[DFT (LDA)] C5FeO5 (space group C2/c), pressurized to 2 GPa: me* = 4.35 m_0
[DFT (r2SCAN)] CdPbSSe (space group R3m): me* = 0.67 m_0
[r2SCAN+rVV10] carbon diselenide (CSe2) (space group P42/mnm): min. optical phonon freq. at Γ (imag. as negative) = 33.97 cm^-1
[MACE-MPA-0 (machine-learned potential)] V3Cr3Ge2 (space group Pmm2): formation enthalpy = -0.2 eV atom⁻¹
[DFT (r2SCAN)] Fe4Pt5Ni (space group P4/mmm), pressurized to 1.5 GPa: volume per atom = 14 Å³/atom
[hybrid DFT (HSE06)] Ga6AlPSb6 (space group Imm2), -3% biaxial strain parallel to (001): computed min. direct gap = 1.023 eV, directionally averaged hole effective mass (harmonic mean) = 0.181 m_0, E_strain = 16.35 meV atom⁻¹, average in-plane normal stress (+ tensile, − compressive) = -3.294 GPa
[hybrid DFT (HSE06)] Mg2LaSbO6 (space group R3): formation enthalpy = -2.6 eV atom⁻¹
[DFT (r2SCAN)] ordered Mg0.6Hg0.4Se (space group I-4m2), -0.75% biaxial strain parallel to (001): computed E_gap = 1.0 eV
[DFT-PBEsol] TiB12 (space group Fm-3m): VRH Poisson's ratio = 0.189, longitudinal sound velocity vl (polycrystalline) = 12.54 km s⁻¹, polycrystalline transverse sound velocity = 7.763 km s⁻¹, Debye temperature derived from elastic moduli = 1300 K
[rev-vdW-DF2] Ga5Al3Se7S (space group P3m1), at 1 GPa: volume per atom = 24 Å³/atom
[DFT (r2SCAN)] Mg2Be2ZnTe5 (space group R3m), pressurized to 2 GPa: computed E_gap = 0.0 eV
[MACE-MPA-0 (machine-learned potential)] Fe4Ga3Ge (space group R3): elastic stiffness constant C44 = 48.15 GPa, VRH Poisson's ratio = 0.367, longitudinal sound velocity vl (polycrystalline) = 4.921 km s⁻¹, polycrystalline transverse sound velocity = 2.254 km s⁻¹, Debye temperature derived from elastic moduli = 318.8 K
[mBEEF] VPbO2 (space group R-3m): net spin moment = 0.5 μ_B/atom
[DFT (r2SCAN)] C7H5Br2NO2 (space group P-1) (remark: doubtful: it includes the strain energy of another functional's geometry): formation enthalpy = -0.2 eV atom⁻¹
[WC] calcium titanium sulfide (CaTiS3) (space group Pm-3m): volume per atom = 21 Å³/atom
[HSE06+BSE] cubic magnesium peroxide: binding energy of the first direct exciton = 3.454 eV, index of refraction at 589 nm (excitons included) = 1.764
[optB88-vdW] MnCr3Pt12 (space group Im-3m): net spin moment = 0.8 μ_B/atom
[DFT-PBEsol] Fe2Ir2Co2GaSi (space group P-4m2) (remark: without LO-TO splitting): highest-frequency Γ mode without LO–TO splitting = 330 cm^-1
[AM05] YFe4Cu3O12 (space group Im-3), uudd state: DOS within ~0.4 eV of EF = 0.684 states/eV per atom, maximum local spin moment = 1.566 μ_B
[DFT (r2SCAN)] ordered In0.25Al0.75Sb0.25As0.75 (space group P3m1), +2% biaxial strain parallel to (0001): directionally averaged hole effective mass (harmonic mean) = 0.235 m_0, E_strain = 8.956 meV atom⁻¹, average in-plane normal stress (+ tensile, − compressive) = 2.704 GPa
[PET-OMAD-S (machine-learned potential)] Ca2AgPd3Al4 (space group P-4m2): volume per atom = 19 Å³/atom
[PBEsol+SOC] Ti2FePtCo2Al2 (space group P-4m2): DOS within ~0.2 eV of EF = 0.519 states/eV per atom, maximum local spin moment = 0.811 μ_B, maximum on-site orbital magnetic moment (absolute value) = 0.011 μ_B
[DFT (r2SCAN)] PbMgSeTe (space group Pmn21) (remark: doubtful): volume per atom = 31 Å³/atom
[LAK] calcium squarate (CaC4O4) (space group I41/amd) (remark: doubtful: it includes the strain energy of another functional's geometry): formation enthalpy = -1.3 eV atom⁻¹